Simulation summary

Pt₂Pd₃Si₄ in P3m1, #156, at 5 GPa
functional: HSE06
density of states within about 0.2 eV of the Fermi level: 0.262 states/eV per atom

TlCrF₆ in R3̄, #148
functional: LDA+U
largest spin moment on one atom: 2.781 μB

K5PdAgO2 in P4/mmm
functional: GAM
bulk modulus: 19 GPa

BaCaAsH in P6₃mc, #186, on the lattice of BaCaPH
functional: MACE-MPA-0 (machine-learned potential)
shear modulus (Hill average): 20.03 GPa
Young's modulus (Hill average): 52.06 GPa
elastic constant C11: 75.04 GPa
elastic constant C12: 38.24 GPa
elastic constant C13: 32.16 GPa
elastic constant C33: 47.67 GPa

NaKMg₂BiSb in Aem2, #39
functional: r2SCAN
volume: 31 Å³ per atom

PtRh₃Cu₂Al₁₀ in Amm2, #38
functional: PET-MAD-S 1.6 (machine-learned potential)
volume: 14 Å³ per atom

MgCdZnSe2S in P1, P1 order with 56% unlike pairs
functional: HSE06
volume: 25 Å³ per atom

CV₂ in Pbcn, #60, -2% uniaxial strain along [100]
functional: PBEsol
density of states within about 0.4 eV of the Fermi level: 0.666 states/eV per atom
energy relative to the unstrained cell: 4.961 meV/atom
uniaxial stress, positive in tension: -6.985 GPa

Zr₄FeNi in I422, #97
functional: PET-OMat-S (machine-learned potential)
bulk modulus: 106 GPa

NbVNi₄ in Pmmn, #59
functional: HSE06
density of states within about 0.4 eV of the Fermi level: 0.571 states/eV per atom

Ba₂Li₆In in P3̄m1, #164
functional: PET-OMat-S (machine-learned potential)
volume: 29 Å³ per atom

C28H16N2 in C2/c, at 1.5 GPa
functional: HSE06+D3(BJ)
theoretical band gap: 2.1 eV